Simulation summary

Within r²SCAN+rVV10, Ti(0001)/Ta-ended TaN(10−12) (tungsten carbide structure) (remark: this method failed its lab check) is found to have a W_sep of 4.15 J/m², a work of adhesion Wad (at most 2γ_metal) of 4.15 J/m² and an angle of contact of 43 deg.

orthorhombic ScAlN2(010) [wurtzite (10-10)] covered by cubic Y3Al5O12(110) was studied in r²SCAN+rVV10, where its W_sep equals 2.45 J/m², its minimum distance across the interface d_min equals 1.89 Å and its interfacial dipole equals 1.26 eV.

Within HSE06 + spin-orbit coupling, the ZnSe/GaSb0.1875As0.8125 heterojunction (substrate: GaAs(110)) is found to have a valence band offset of ZnSe with respect to GaSb0.1875As0.8125 of -1.255 eV, a calculated Eg(ZnSe) of 2.318 eV and a calculated Eg(GaAs0.8125Sb0.1875) of 1.042 eV.

cubic YSe(100) covered by cubic NdMg2(100) was studied in r²SCAN+rVV10, where its W_sep equals 1.03 J/m², its minimum distance across the interface d_min equals 2.88 Å and its Φ(NdMg2) − Φ(YSe) equals 0.38 eV.